Sr2ZnReO6 (P2_1/c) by r²SCAN => mean Re spin magnetic moment including the spin polarization it induces 1 Bohr magnetons